DFT results

We ran HSE06 with spin–orbit coupling on Ag₄SnP₁₀ (space group R3m) and found that its intrinsic carrier density at 300 K is 2.6e+18 per cm³, its intrinsic carrier density at 600 K is 7.7e+18 per cm³ and its intrinsic carrier density at 900 K is 1.5e+19 per cm³.
We ran r2SCAN with spin–orbit coupling on Ag3SbSe2S2 (space group C2) (remark: The undoped crystal's own electrons and holes change the coefficient by 10 μV/K or more up to 10¹⁸ per cm³ at 600 K and up to 10¹⁹ at 900 K, and the second set's often at heavier doping and lower temperature too. Those values, of which some even have their sign reversed, hang on the gap, and on giving electrons and holes the same relaxation time. r2SCAN usually makes a gap too narrow. HSE06 gives these bands a gap of 1.07 eV) and found that its intrinsic carrier density at 300 K is 1.2e+14 per cm³, its intrinsic carrier density at 600 K is 1.1e+17 per cm³ and its intrinsic carrier density at 900 K is 1.7e+18 per cm³.
When rock-salt indium(III) nitride (space group Fm3̄m) is calculated with r2SCAN with spin–orbit coupling (remark: The undoped crystal's own electrons and holes change the coefficient by 10 μV/K or more up to 10¹⁹ per cm³ at 600 K and up to 10²⁰ at 900 K, and the second set's often at heavier doping and lower temperature too. Those values, of which some even have their sign reversed, hang on the gap, and on giving electrons and holes the same relaxation time. r2SCAN usually makes a gap too narrow. HSE06 gives these bands a gap of 0.96 eV), the intrinsic carrier density at 300 K is 6.8e+15 per cm³, the intrinsic carrier density at 600 K is 1e+18 per cm³ and the intrinsic carrier density at 900 K is 6e+18 per cm³.
When Ag₂SiSe₃ (space group Cc) is calculated with r2SCAN with spin–orbit coupling, the intrinsic carrier density at 900 K is 9.1e+15 per cm³.